compound & space group & theory & result \\
\hline
LaHf₂Fe₉ intermetallic & R3̄m & r2SCAN meta-GGA & D(E_F) 0.52 per eV per atom \\
La2Pd4AuGe3 & P-4m2 & r2SCAN meta-GGA & bare intraband plasma frequency ħω_p 4.34 eV; minimum unscreened plasma energy over polarizations 3.28 eV; energy of the lowest-lying plasmon 12.45 eV; negative of the ratio of the real to the imaginary part of the permittivity at 633 nm 0.21; solar absorptance α_s (opaque) 41 %; daylight transmission at 10 nm thickness 35 % \\